formula & case & functional & remark & mean Mo-Ta bond length between added atoms and the substrate [Å] \\
\hline
bcc Mo(100) under a thin melt-quenched Ta layer & layer atom density 30 per nm², sample mean (N = 2), simulation cell area 159 Å² & r2SCAN & a learned potential made the layer; the bare face reconstructs in this cell & 2.94 \\